Simulation summary

Calculations on the AgMg3O4(100) surface (Pm-3m, no. 221) with RPBE (remark: on the MgO side of (100), nearest to Mg and O) yield a dissociative chemisorption energy of H2O with fragments on neighbouring sites at the RPBE level of -0.34 eV. Calculations on the rock-salt ZrN(100) surface (Fm-3m, no. 225) with RPBE (remark: on (100), O next to Zr, H to N) yield a dissociative chemisorption energy of H2O with fragments on neighbouring sites at the RPBE level of -0.40 eV. With RPBE, we obtain for the ZrNi2Rh(111) surface (P4/mmm, no. 123) (remark: on (111), O next to Zr, H to Ni and Rh) a dissociative chemisorption energy of H2O with fragments on neighbouring sites at the RPBE level of -1.45 eV.